crystal, space group, case, method, remark, result
trigonal Nb₂MoC₃, "P-3m1, No. 164", -, r2SCAN meta-GGA, -, formation energy from the elements -0.37 eV atom⁻¹
trigonal LiNi₃Al₂, "P-3m1, No. 164", -, r2SCAN meta-GGA, the magnetic order is undecided, maximum on-site magnetic moment 0.26 μ_B; J_s 0.12 T; Fermi-level spin polarization magnitude 34 %; E(lowest non-FM order) − E(FM) 1 meV per magnetic atom
lead-tin yellow type I (Pb₂SnO₄), "P4₂/mbc, No. 135", -, r2SCAN meta-GGA, -, average electron effective mass 0.35 m₀
tetragonal Sr₂CaTi₃O₉, "P4/mmm, No. 123", -, r2SCAN meta-GGA, -, calculated energy gap 2.27 eV
orthorhombic HfTaB₄, "Immm, No. 71", -, r2SCAN meta-GGA, -, shear modulus 233 GPa; E 549 GPa
hexagonal Ba₇I₂F₁₂(0001) slab, "P-6, No. 174", -, r2SCAN meta-GGA, -, surface energy γ 0.48 J/m²
hexagonal LiHgAl₃Si₃O₁₂, "P6₃, No. 173", -, HSE06 hybrid DFT, -, calculated energy gap 4.18 eV
Ti4GeBi2, I4/mcm, -, r2SCAN meta-GGA, -, ρ 8.11 g/cc; formation energy with respect to competing phases 17 meV atom⁻¹; atomisation energy per atom 4.30 eV atom⁻¹; N(E_F) 0.56 per eV per atom
monoclinic Na₂CN₂, "C2/m, No. 12", -, GW (G0W0 from r²SCAN), -, calculated energy gap 6.08 eV
orthorhombic Mg₃CdS₄(010) slab, "Pmn2₁, No. 31", "same facet, different termination", r²SCAN+rVV10, -, surface energy γ 0.71 J/m²
tetragonal Ti₄W₅Re₃Au₃, "I4mm, No. 107", -, r2SCAN meta-GGA, -, ρ 15.77 g/cc; formation energy with respect to competing phases 99 meV atom⁻¹; atomisation energy per atom 6.34 eV atom⁻¹; N(E_F) 0.71 per eV per atom
monoclinic NaBTeO₅, "C2/c, No. 15", -, r2SCAN meta-GGA, -, formation energy from the elements -1.69 eV atom⁻¹
monoclinic Sc₄Zr₂C₅, "C2/m, No. 12", -, r2SCAN meta-GGA, -, ρ 4.38 g/cc; formation energy with respect to competing phases 57 meV atom⁻¹; atomisation energy per atom 6.68 eV atom⁻¹; N(E_F) 0.07 per eV per atom
monoclinic Ca₂AlAsO₆, "P2₁/c, No. 14", -, r2SCAN meta-GGA, -, ρ 4.59 g/cc; formation energy with respect to competing phases 71 meV atom⁻¹; atomisation energy per atom 5.46 eV atom⁻¹
monoclinic CuZnF₅, "P2₁/c, No. 14", -, r²SCAN+U, -, ρ 4.63 g/cc; formation energy with respect to competing phases 38 meV atom⁻¹
orthorhombic RbInO₂, "Pna2₁, No. 33", -, r2SCAN meta-GGA, -, cell volume per atom 19.5 Å^3/atom